| formula | space group | system | method | remark | result |
|---|---|---|---|---|---|
| V2B3 | Cmcm | (001) surface, 10.4 Å film | GGA-PBE | - | electronic DOS in a window of about ±0.2 eV centered on the Fermi energy 0.470 states/eV per atom |
| B2 WMo | Pm-3m | - | GGA-PBE | - | unit cell dimension a 3.172 Å; ρ_calc 14.56 g/cc; average nearest-neighbor distance 2.747 Å; closest atom–atom distance 2.747 Å |
| InAlSc2N4 | P2/m | - | MACE-MPA-0 (machine-learned potential) | - | mean atomic volume 11.2 Å3/atom |
| CuAu-type InCuSe2 | - | neutral Se self-interstitial, 32-atom cell, from the pure elements | GGA-PBE | doubtful: it includes the strain energy of another functional's geometry | energy of formation 2.29 eV |